DFT results

CoSc₂IrO₈ (cobalt scandium iridium oxide) (No. 65) by r²SCAN+U → resistivity–mean free path product along the worst axis 74.4 ×10⁻¹⁶ Ω m², spin polarization of the current -67 %